Simulation summary

compound & space group & system & theory & remark & isotropic ²⁹Si hyperfine parameter A$_{iso}$ [MHz] & b(²⁹Si) (A∥ = a + 2b) [MHz] \\
\hline
diamond cubic elemental silicon & Fd$\bar{3}$m, No. 227 & Al–C defect pair (Al$_\text{Si}$–C$_\text{i}$), charge 0, spin 1/2, about C2v symmetry, nucleus: Si with 4 Si at 2.34 to 2.36 Å, 5.26 Å from the atom with the most spin, mean of 4 alike & r2SCAN on HSE06 geometries & the isotropic part lacks core polarization & -12.8 & -1.48 \\